Simulation summary

optB88-vdW run on L12 AlPt₃, on the lattice of FePt3 finished: lowest optical phonon frequency at Γ (imaginary shown as negative) = 96.14 1/cm
DFT-PBEsol run on SrPbHfTiO₆ (Pmm2, #25), -3.6% uniaxial strain along [100], other dimensions held finished: harmonic mean of the directional hole effective masses = 0.496 m0, stress along the uniaxial loading direction (positive for tension) = -11.08 GPa